Computed values

formula & system & functional & remark & mixing energy relative to isostructural Bi$_{2}$Sb$_{2}$Se$_{3}$Te$_{3}$ and Bi$_{2}$As$_{2}$Se$_{3}$Te$_{3}$ sheets [meV per atom] \\
\hline
Bi$_{2}$SbAsSe$_{3}$Te$_{3}$ & two-dimensional (2D) nanosheet & GGA-PBEsol & doubtful: the cell and its end members may not have kept one structure & 0.857 \\